1. NH2/NH-terminated amorphous Si3N4 (4.3 NH2/nm², 4.3 NH/nm²), reaction N-H* + MoOF4 → N-MoOF3* + HF, in-plane cell area 1.16 nm², pressure of the gas 10 Pa: transition-state theory on HSE06-D3(BJ)//r2SCAN+rVV10 (remark: r2SCAN+rVV10 missed its lab check on sticking probabilities; an electron probably moves on adsorption; its edge-sharing tetrahedra may be unusually reactive; one patch of a glass that a learned potential made; the slab has a lower form; with estimated vibrations) log10(net TOF / s⁻¹) at 150 °C, without competing reactions 4.2, log10(net TOF / s⁻¹) at 250 °C, without competing reactions 4.2, log10(net TOF / s⁻¹) at 350 °C, without competing reactions 4.2, log10(net TOF / s⁻¹) at 450 °C, without competing reactions 4.2
2. W(110) at a terrace loading of 3.5 F/nm², etch step *WO + *F → WOF(g) (the W is an adatom, and takes F from the terrace), surface unit cell of 1.13 nm²: r2SCAN+rVV10 (remark: not checked against measurements; a higher saddle may lie on the way; the saddle may be that of another motion) activation barrier 0.46 eV, Ea,rev (from the adsorbed products) 1.27 eV
3. bare (111)-oriented copper surface, O atom (in C5MoO5; bonded to C; one of 5 alike) of the adsorbed product of the step Mo(CO)6 → Mo(CO)5* + CO*, adsorption density 1.14 nm⁻²: r2SCAN ΔSCF on r2SCAN+rVV10 geometries (remark: not checked against measurements; the product may have lower forms) shift in oxygen 1s binding energy, referred to the vacuum level by adding the adsorbate-free surface's work function, from that of oxygen bonded to carbon in molybdenum hexacarbonyl vapor -2.56 eV, initial-state part of the O 1s shift (relative to O bonded to C in gaseous hexacarbonylmolybdenum, after adding the adsorbate-free surface's work function) -0.26 eV, final-state (screening) part of the O 1s shift (relative to O bonded to C in gaseous hexacarbonylmolybdenum, after adding the adsorbate-free surface's work function) -2.30 eV
4. intermediate in the gas-phase ligand-exchange reaction Ta(CH3)3Cl2 + BH3 → TaH(CH3)3Cl + BH2Cl, in the singlet state, with the new bonds and those yet to be cleaved: ωB97X-D3(BJ) d(B–Cl) for the bond formed by the reaction 1.87 Å, B-Cl Mayer bond order (bond formed by the reaction) 0.92
5. 3C-SiC, Ru(Si): r2SCAN with HSE06 band edges (remark: less sure for a partly filled d or f shell) (2+/+) CTL above the VBM 0.36 eV, (2+/+) CTL below the CBM 1.87 eV, (+/0) CTL above the VBM 1.03 eV, donor ionization energy (+/0) 1.20 eV
6. gas-phase reaction Si(NMe2)3(OEt) → Si(NMe2)3 + OEt: a collision-limit estimate on ωB97M(2)//PBE0-D3(BJ) (remark: not checked against measurements) maximum possible log10 k∞ at 200 °C, k∞ in s⁻¹ -35.1, maximum possible log10 k∞ at 300 °C, k∞ in s⁻¹ -25.3, maximum possible log10 k∞ at 400 °C, k∞ in s⁻¹ -18.4
7. Mo (space group Im-3m), Pd(Mo)-Vac(Mo) associate, minimum-energy geometry along the jump path: DFT (PBEsol) (remark: this method missed its lab check) defect relaxation volume -7.0 Å^3
8. C (space group Fd-3m), Au on C's site, in its lowest form at each charge: hybrid DFT (HSE06) (remark: the spin is unsure) E_f(strained) − E_f(unstrained) for q = -1 at EF = E_VBM, hydrostatic ΔV/V0 = -1.5% 706 meV, E_f(strained) − E_f(unstrained) for q = -1 at EF = E_VBM, hydrostatic ΔV/V0 = +1.5% -688 meV, ΔEf at -2% biaxial strain in the (001) plane, lowest-energy defect orientation, q = -1, EF = E_VBM 1355 meV, ΔEf at +2% biaxial strain in the (001) plane, lowest-energy defect orientation, q = -1, EF = E_VBM -1996 meV, change in defect formation energy at -1% strain under uniaxial stress along [110] for charge state -1, most favorable orientation, Fermi level at the VBM 289 meV